Calculated properties

When cubic Cu3PTe4 (P-43m) is calculated with DFT (PBEsol), the Poisson's ratio (Hill) is 0.366, the longitudinal wave speed c_L in a polycrystal is 3.802 km s⁻¹, the isotropic aggregate V_S is 1.750 km s⁻¹ and the elastic-constant Debye temperature T_D is 200.5 K.
When tetragonal CaCu2P (I-4m2) is calculated with r2SCAN meta-GGA, the Poisson's ratio (Hill) is 0.365.
We ran r2SCAN meta-GGA on A15 Nb3Au and found that its Poisson's ratio (Hill) is 0.347, its longitudinal wave speed c_L in a polycrystal is 5.033 km s⁻¹, its isotropic aggregate V_S is 2.435 km s⁻¹ and its elastic-constant Debye temperature T_D is 312.6 K. Experimentally, Nb3Au (Pm-3n) has a Debye temperature of 280 K (A15, calorimetric).
We ran DFT (PBEsol) on orthorhombic RhAgCu2 (Pmm2) and found that its Poisson's ratio (Hill) is 0.371, its longitudinal wave speed c_L in a polycrystal is 4.798 km s⁻¹, its isotropic aggregate V_S is 2.174 km s⁻¹ and its elastic-constant Debye temperature T_D is 307.3 K.
We ran DFT (PBEsol) on half-Heusler TaPtGa and found that its Poisson's ratio (Hill) is 0.327, its longitudinal wave speed c_L in a polycrystal is 4.625 km s⁻¹, its isotropic aggregate V_S is 2.344 km s⁻¹ and its elastic-constant Debye temperature T_D is 298.8 K.
We ran DFT (PBEsol) on cubic CaHfF6 (Fm-3m) and found that its Poisson's ratio (Hill) is 0.326.
We ran DFT (PBEsol) on Ba2PdCu (Amm2) and found that its Poisson's ratio (Hill) is 0.288, its longitudinal wave speed c_L in a polycrystal is 2.683 km s⁻¹, its isotropic aggregate V_S is 1.464 km s⁻¹ and its elastic-constant Debye temperature T_D is 157.2 K.
We ran DFT (PBEsol) on orthorhombic YScPdAg (Amm2) and found that its Poisson's ratio (Hill) is 0.367, its longitudinal wave speed c_L in a polycrystal is 4.159 km s⁻¹, its isotropic aggregate V_S is 1.904 km s⁻¹ and its elastic-constant Debye temperature T_D is 232.2 K.
When cubic Sr2TiAlO6 (Fm-3m) is calculated with DFT (PBEsol), the Poisson's ratio (Hill) is 0.248, the longitudinal wave speed c_L in a polycrystal is 7.847 km s⁻¹, the isotropic aggregate V_S is 4.540 km s⁻¹ and the elastic-constant Debye temperature T_D is 668.2 K.
We ran DFT (PBEsol) on HfTiSi (Ima2) and found that its Poisson's ratio (Hill) is 0.218, its longitudinal wave speed c_L in a polycrystal is 5.797 km s⁻¹, its isotropic aggregate V_S is 3.481 km s⁻¹ and its elastic-constant Debye temperature T_D is 448.4 K.
We ran HSEsol on cubic Mg2Sc6O (Fm-3m) and found that its Poisson's ratio (Hill) is 0.211, its longitudinal wave speed c_L in a polycrystal is 6.627 km s⁻¹, its isotropic aggregate V_S is 4.011 km s⁻¹ and its elastic-constant Debye temperature T_D is 482.9 K.
When orthorhombic Mo2RhPt (Pmmm) is calculated with DFT (PBEsol), the Poisson's ratio (Hill) is 0.268, the longitudinal wave speed c_L in a polycrystal is 6.106 km s⁻¹, the isotropic aggregate V_S is 3.438 km s⁻¹ and the elastic-constant Debye temperature T_D is 466.2 K.
When HfTaWMo (Cmm2) is calculated with DFT (PBEsol), the Poisson's ratio (Hill) is 0.356, the longitudinal wave speed c_L in a polycrystal is 4.400 km s⁻¹, the isotropic aggregate V_S is 2.083 km s⁻¹ and the elastic-constant Debye temperature T_D is 271.0 K.
We ran DFT (PBEsol) on monoclinic FeRu3 (C2/m) (remark: not the ground state) and found that its Poisson's ratio (Hill) is 0.218, its longitudinal wave speed c_L in a polycrystal is 6.509 km s⁻¹, its isotropic aggregate V_S is 3.910 km s⁻¹ and its elastic-constant Debye temperature T_D is 551.4 K.
We ran DFT (PBEsol) on La2AgCu (Amm2) and found that its Poisson's ratio (Hill) is 0.395, its longitudinal wave speed c_L in a polycrystal is 3.059 km s⁻¹, its isotropic aggregate V_S is 1.273 km s⁻¹ and its elastic-constant Debye temperature T_D is 145.6 K.
We ran optB88-vdW on Mg3AuN (Pm-3m) and found that its Poisson's ratio (Hill) is 0.261, its longitudinal wave speed c_L in a polycrystal is 5.064 km s⁻¹, its isotropic aggregate V_S is 2.882 km s⁻¹ and its elastic-constant Debye temperature T_D is 384.4 K.
We ran DFT (PBEsol) on cubic NbCoPb (F-43m) and found that its Poisson's ratio (Hill) is 0.316, its longitudinal wave speed c_L in a polycrystal is 4.737 km s⁻¹, its isotropic aggregate V_S is 2.455 km s⁻¹ and its elastic-constant Debye temperature T_D is 313.6 K.
We ran DFT (PBEsol) on orthorhombic Mg2ZnSi (Amm2) and found that its Poisson's ratio (Hill) is 0.266, its longitudinal wave speed c_L in a polycrystal is 5.675 km s⁻¹, its isotropic aggregate V_S is 3.204 km s⁻¹ and its elastic-constant Debye temperature T_D is 401.1 K.
When cubic Lu3Zr (Pm-3m) is calculated with DFT-LDA, the Poisson's ratio (Hill) is 0.268, the longitudinal wave speed c_L in a polycrystal is 3.281 km s⁻¹, the isotropic aggregate V_S is 1.848 km s⁻¹ and the elastic-constant Debye temperature T_D is 211.1 K.
When Ag7Al (Fm-3m) is calculated with DFT (PBEsol), the Poisson's ratio (Hill) is 0.347, the longitudinal wave speed c_L in a polycrystal is 4.203 km s⁻¹, the isotropic aggregate V_S is 2.036 km s⁻¹ and the elastic-constant Debye temperature T_D is 267.7 K.
When cubic ScAlF6 (Fm-3m) is calculated with DFT (PBEsol), the Poisson's ratio (Hill) is 0.286, the longitudinal wave speed c_L in a polycrystal is 8.131 km s⁻¹, the isotropic aggregate V_S is 4.450 km s⁻¹ and the elastic-constant Debye temperature T_D is 614.6 K.
When orthorhombic Ti2Al5Ag (Amm2) is calculated with DFT (PBEsol), the Poisson's ratio (Hill) is 0.267, the longitudinal wave speed c_L in a polycrystal is 6.631 km s⁻¹, the isotropic aggregate V_S is 3.738 km s⁻¹ and the elastic-constant Debye temperature T_D is 495.1 K.
We ran DFT (PBEsol) on cubic BNbO4 (F-43m) and found that its Poisson's ratio (Hill) is 0.380, its longitudinal wave speed c_L in a polycrystal is 8.400 km s⁻¹, its isotropic aggregate V_S is 3.701 km s⁻¹ and its elastic-constant Debye temperature T_D is 472.6 K.
When cubic ScZr3O (Pm-3m) is calculated with DFT (PBEsol), the Poisson's ratio (Hill) is 0.283, the longitudinal wave speed c_L in a polycrystal is 5.854 km s⁻¹, the isotropic aggregate V_S is 3.221 km s⁻¹ and the elastic-constant Debye temperature T_D is 406.5 K.
We ran DFT (PBEsol) on VWIrCu (Pmmm) and found that its Poisson's ratio (Hill) is 0.316, its longitudinal wave speed c_L in a polycrystal is 5.322 km s⁻¹, its isotropic aggregate V_S is 2.760 km s⁻¹ and its elastic-constant Debye temperature T_D is 387.1 K.
We ran DFT (PBEsol) on MoRhCu (Imm2) and found that its Poisson's ratio (Hill) is 0.312, its longitudinal wave speed c_L in a polycrystal is 6.109 km s⁻¹, its isotropic aggregate V_S is 3.194 km s⁻¹ and its elastic-constant Debye temperature T_D is 448.2 K.
We ran LDA+U on cubic AlVO4 (F-43m) and found that its Poisson's ratio (Hill) is 0.406, its longitudinal wave speed c_L in a polycrystal is 8.185 km s⁻¹, its isotropic aggregate V_S is 3.258 km s⁻¹ and its elastic-constant Debye temperature T_D is 398.6 K.
When LiLaRhSb (F-43m) is calculated with DFT (PBEsol), the Poisson's ratio (Hill) is 0.302, the longitudinal wave speed c_L in a polycrystal is 4.424 km s⁻¹, the isotropic aggregate V_S is 2.354 km s⁻¹ and the elastic-constant Debye temperature T_D is 291.5 K.
We ran DFT-LDA on cubic Ir3In (Pm-3m) and found that its Poisson's ratio (Hill) is 0.344, its longitudinal wave speed c_L in a polycrystal is 4.747 km s⁻¹, its isotropic aggregate V_S is 2.316 km s⁻¹ and its elastic-constant Debye temperature T_D is 313.6 K.
When Hf3TaO (Pm-3m) is calculated with HSE06 hybrid DFT, the Poisson's ratio (Hill) is 0.262, the longitudinal wave speed c_L in a polycrystal is 4.664 km s⁻¹, the isotropic aggregate V_S is 2.649 km s⁻¹ and the elastic-constant Debye temperature T_D is 337.5 K.
When orthorhombic IrPtAl2 (Cmmm) is calculated with DFT (PBEsol), the Poisson's ratio (Hill) is 0.310, the longitudinal wave speed c_L in a polycrystal is 5.189 km s⁻¹, the isotropic aggregate V_S is 2.723 km s⁻¹ and the elastic-constant Debye temperature T_D is 377.5 K.
When TiFeIrIn (F-43m) is calculated with HSE06 hybrid DFT, the Poisson's ratio (Hill) is 0.261, the longitudinal wave speed c_L in a polycrystal is 5.627 km s⁻¹, the isotropic aggregate V_S is 3.198 km s⁻¹ and the elastic-constant Debye temperature T_D is 432.1 K.